Within optB88-vdW//rev-vdW-DF2, the reaction RuOF4* + Al* → RuOF3* + AlF* on the Ru(0001) surface (remark: the same calculation in rev-vdW-DF2 missed its lab check; a lower minimum lies just before the saddle; further bonds break past the saddle; the top lies below the separated reactants or products) is found to have an activation energy relative to the separately adsorbed reactants of -0.75 eV.
the reaction SiH4* + Br* → SiH3* + HBr* on Mo(110) precovered with 6.2 Br per nm² (slab cell with a surface area of 1.12 nm²) was studied in r²SCAN+rVV10//rev-vdW-DF2 (remark: the same calculation in rev-vdW-DF2 missed its lab check on clean surfaces' barriers; an adsorbed state may be short-lived; it may split as it lands; the barrier may be too high, as the path starts above the reactants' lowest state; only an estimate, as no saddle converged; further bonds break past the saddle), where its activation energy relative to the separately adsorbed reactants equals 2.32 eV.
Within RPBE//rev-vdW-DF2, the elementary step TiF4(ads) + H(ads) → TiF3(ads) + HF(ads) on the Al-terminated (110) surface of Al3Ti (remark: the saddle is only one stage's, and another may be higher; DFT didn't follow the whole path) is found to have an activation energy relative to the separately adsorbed reactants of 1.91 eV.
Within optB88-vdW//rev-vdW-DF2, the reaction TiBr4* + AlCl3* → AlBrCl3* + TiBr3* on Al-terminated γ-TiAl(110) (remark: the same calculation in rev-vdW-DF2 missed its lab check; close to its periodic image, so may depend on the cell's size; further bonds break past the saddle) is found to have an activation energy relative to the separately adsorbed reactants of 0.89 eV.
the reaction MoI* + H* → Mo* + HI* on Si-terminated hexagonal MoSi2(10-11) was studied in r²SCAN+rVV10//rev-vdW-DF2 (remark: the same calculation in rev-vdW-DF2 missed its lab check; the top lies below the separated reactants or products), where its activation energy relative to the separately adsorbed reactants equals 2.62 eV.
Within rev-vdW-DF2, the reaction NH2* + O* → NH* + OH* on the Rh(111) surface (remark: this method missed its lab check) is found to have an activation energy relative to the separately adsorbed reactants of 1.23 eV.
Within rev-vdW-DF2, the reaction C2H2* + O* → CHC* + OH* on the Ir(211) surface (remark: this method missed its lab check) is found to have an activation energy relative to the separately adsorbed reactants of 1.93 eV.
the reaction Ti(N(CH3)2)3(Cp)* + H* → Ti(N(CH3)2)2(Cp)* + HN(CH3)2* on Si-terminated C49-TiSi2(021) (axes a < c < b) was studied in RPBE//rev-vdW-DF2 (remark: the saddle is only one stage's, and another may be higher; DFT didn't follow the whole path), where its activation energy relative to the separately adsorbed reactants equals 1.36 eV.
the reaction CH3CC* + O* → CH2CC* + OH* on Cu(111) was studied in optB88-vdW//rev-vdW-DF2 (remark: the same calculation in rev-vdW-DF2 missed its lab check), where its activation energy relative to the separately adsorbed reactants equals 0.57 eV.